First-principles data

With RPBE-D3//r2SCAN+rVV10, we obtain for HfBr4 on hydroxylated α-Al2O3(0001) with 15.3 bridging OH per nm² (molecularly adsorbed at 0.73 per nm²) (remark: not checked against measurements) an adsorption energy, defined as E(adsorbate/surface) − E(surface) − E(free adsorbate) of -2.32 eV. With RPBE//rev-vdW-DF2, we obtain for O2 adsorbed on CH2CHCHCH2-precovered Ru(0001) with 2.0 CH2CHCHCH2 per nm² (periodic surface cell of 1.02 square nanometres) (remark: the same calculation in rev-vdW-DF2 missed its lab check on clean surfaces; an adsorbed state may be short-lived) an energy of adsorption (negative = exothermic) of -1.46 eV. Calculations on HBr-adsorbed α-cristobalite SiO2 (101) surface, 4.9 single silanol groups/nm² (molecularly adsorbed at 0.61 per nm²) with CCSD(T)-corrected RPA+rSE//r2SCAN+rVV10 (remark: not checked against measurements) yield an adsorption energy, defined as E(adsorbate/surface) − E(surface) − E(free adsorbate) of -0.28 eV. Calculations on BCl3 on the chlorinated monoclinic HfO2 (-111) surface (Cl: 2.3 terminal, 6.9 bridging per nm²) (molecularly adsorbed at 0.76 per nm²) with RPBE-D3//r2SCAN+rVV10 (remark: not checked against measurements) yield an adsorption energy, defined as E(adsorbate/surface) − E(surface) − E(free adsorbate) of -0.30 eV. With r2SCAN+rVV10, we obtain for Ti(NMe2)4 adsorbed on bare amorphous InGaZnO4 (coverage 0.86 per nm², intact) (remark: not checked against measurements; one small patch, and a learned potential made the glass; at best metastable, as a reacted form is lower in r2SCAN+rVV10) an adsorption energy, defined as E(adsorbate/surface) − E(surface) − E(free adsorbate) of -3.50 eV. With HSE06-D3//r2SCAN+rVV10, we obtain for GaEt3 adsorbed on 4H-SiC(0001), with one OH on each top Si atom (molecularly adsorbed at 1.02 per nm²) (remark: not checked against measurements; an idealized termination) an adsorption energy, defined as E(adsorbate/surface) − E(surface) − E(free adsorbate) of -0.76 eV. With r2SCAN+rVV10, we obtain for CF2 on θ = 0.5 ML O (threefold hollows, 2×1) on Mo(110) (molecularly adsorbed at 0.89 per nm²) (remark: not checked against measurements) an adsorption energy, defined as E(adsorbate/surface) − E(surface) − E(free adsorbate) of -2.36 eV. With rev-vdW-DF2, we obtain for SiH4 adsorbed on the Cl-precovered (8.5 nm⁻²), Co/Si-terminated CoSi(100) surface (periodic surface cell of 1.17 square nanometres) (remark: this method missed its lab check on clean surfaces; the surface itself rearranges) an energy of adsorption (negative = exothermic) of -0.20 eV. With r2SCAN+rVV10, we obtain for SiMe3(NMe2) adsorbed on bare Rh(111) (coverage 1.01 per nm², intact) (remark: this method missed its lab check) an adsorption energy, defined as E(adsorbate/surface) − E(surface) − E(free adsorbate) of -1.54 eV. Calculations on H2O adsorbed on AlN(10-10), with one F on each top Al and one H on each top N (coverage 1.08 per nm², intact) with RPBE-D3//r2SCAN+rVV10 (remark: not checked against measurements) yield an adsorption energy, defined as E(adsorbate/surface) − E(surface) − E(free adsorbate) of -0.58 eV. With ωB97M-V//r2SCAN+rVV10, we obtain for octafluorocyclobutane adsorbed on β-Si3N4(0001) with 6.0 F and 6.0 NH per nm² (molecularly adsorbed at 0.67 per nm²) (remark: not checked against measurements) an adsorption energy, defined as E(adsorbate/surface) − E(surface) − E(free adsorbate) of -0.50 eV. Calculations on the (CH3)3CNH2 adsorbate on Co(0001) with r2SCAN+rVV10//rev-vdW-DF2 (remark: the same calculation in rev-vdW-DF2 missed its lab check) yield an energy of adsorption (negative = exothermic) of -1.28 eV and a formation energy E_f with respect to gaseous CH4, NH3 and H2 of 1.65 eV. With rev-vdW-DF2, we obtain for N2 on the 0.25 ML fcc-O (2×2) precovered Ir(111) surface (molecularly adsorbed at 0.98 per nm²) (remark: not checked against measurements) an adsorption energy, defined as E(adsorbate/surface) − E(surface) − E(free adsorbate) of -0.71 eV. With HSE06-D3//r2SCAN+rVV10, we obtain for TaF5 precursor or gas species adsorbed on hydroxylated anatase TiO2(001), terminal OH site density 4.7/nm² (molecularly adsorbed at 0.78 per nm²) (remark: not checked against measurements; partly dissociated, with a bond stretched by over 18%; the real surface's reconstruction is left out; counts from the monomer, though the vapour can be largely dimers; a bond of the surface opens) an adsorption energy, defined as E(adsorbate/surface) − E(surface) − E(free adsorbate) of -2.18 eV. With ωB97M-V//r2SCAN+rVV10, we obtain for adsorbed HfI4 on clean Cu2O(111) (molecularly adsorbed at 0.81 per nm²) (remark: not checked against measurements; partly dissociated, with a bond stretched by over 18%; the surface is metastable, as it has a lower form; at best metastable, as a reacted form is lower in r2SCAN+rVV10; a bond of the surface opens) an adsorption energy, defined as E(adsorbate/surface) − E(surface) − E(free adsorbate) of -4.78 eV. Calculations on SiBr2Cl2 adsorbed on Si-terminated HfSi(210) (axes b < c < a) with optB88-vdW//rev-vdW-DF2 (remark: the same calculation in rev-vdW-DF2 missed its lab check) yield an energy of adsorption (negative = exothermic) of -0.92 eV and a formation energy with HCl(g), SiH4(g), HBr(g) and H2(g) as reference species of -4.08 eV. Calculations on SiH3Br adsorbed on Si-terminated hexagonal MoSi2(10-11) with rev-vdW-DF2 (remark: this method missed its lab check) yield an energy of adsorption (negative = exothermic) of -0.40 eV and a formation energy E_f with respect to gaseous SiH4, HBr and H2 of -1.13 eV. Calculations on phenol adsorbed on Si(100)-(2×1), with one Cl on each dimer atom (molecularly adsorbed at 0.85 per nm²) with HSE06-D3//r2SCAN+rVV10 (remark: not checked against measurements) yield an adsorption energy, defined as E(adsorbate/surface) − E(surface) − E(free adsorbate) of -0.37 eV. With r2SCAN+rVV10, we obtain for HCOOH on θ = 0.5 ML O (threefold hollows, 2×1) on W(110) (molecularly adsorbed at 0.88 per nm²) (remark: not checked against measurements; at best metastable, as a reacted form is lower in r2SCAN+rVV10) an adsorption energy, defined as E(adsorbate/surface) − E(surface) − E(free adsorbate) of -1.31 eV. With rev-vdW-DF2, we obtain for CO adsorbed on Si-terminated IrSi(011) (axes b < a < c) (remark: this method missed its lab check) an energy of adsorption (negative = exothermic) of -1.51 eV and a formation energy E_f with respect to gaseous CH4, H2O and H2 of 1.24 eV. Calculations on SiMe3Cl adsorbed on Si0.5Ge0.5(100)-(2×1), with one Cl on each dimer atom (molecularly adsorbed at 0.82 per nm²) with HSE06-D3//r2SCAN+rVV10 (remark: not checked against measurements; one random arrangement of the alloy) yield an adsorption energy, defined as E(adsorbate/surface) − E(surface) − E(free adsorbate) of -0.36 eV. Calculations on SiH2I2 adsorbed on monolayer MoS2 (freestanding) (molecularly adsorbed at 0.72 per nm²) with HSE06-D3//r2SCAN+rVV10 (remark: not checked against measurements) yield an adsorption energy, defined as E(adsorbate/surface) − E(surface) − E(free adsorbate) of -0.79 eV. With rev-vdW-DF2, we obtain for Br* on Si-terminated Mo3Si(110) (* = surface-bound atom) (remark: this method missed its lab check) an energy of adsorption (negative = exothermic) of -2.94 eV and a ΔE_form (ref. HBr(g) and H2(g)) of -1.26 eV. Calculations on Ni(iPr-amd)2 adsorbed on Al/Ni-terminated NiAl(110) precovered with 2.4 CH3 per nm² (1.64 nm² cell, iPr-amd: N,N'-diisopropylacetamidinate) with rev-vdW-DF2 (remark: this method missed its lab check on clean surfaces) yield an energy of adsorption (negative = exothermic) of -1.47 eV.